F diffusion along the coincidence interface of Rh(111) with N-terminated wurtzite AlN(000-1), matched at 4:3 surface cells, rotated by 30°, AlN strained by -0.1% and -0.1% by DFT-PBEsol (remark: the same calculation in r2SCAN missed its lab check; an idealized interface) → diffusion barrier of the F_RhV_Rh pair along [-101] 1.75 eV, diffusion barrier of the F_RhV_Rh pair along [1-21] 1.75 eV